Simulation summary

SiH2I adsorbed on Si-terminated IrSi(011) (axes b < a < c) precovered with 4.4 PF3 per nm² (1.57 nm² cell) was studied in rev-vdW-DF2 (remark: an adsorbed state may be short-lived), where its net QTAIM charge on the adsorbate equals -0.11 e, its ΔΦ_ads equals 0.07 eV and its highest harmonic wavenumber of the adsorbate equals 2168 cm-1.

AlH2(N(CH3)3) adsorbed on Al-terminated Ni2Al3(10-11) was studied in rev-vdW-DF2, where its net QTAIM charge on the adsorbate equals -0.71 e, its work function shift on adsorption at 1 adsorbate per 1.21 nm² equals -1.18 eV and its highest harmonic wavenumber of the adsorbate equals 3046 cm-1.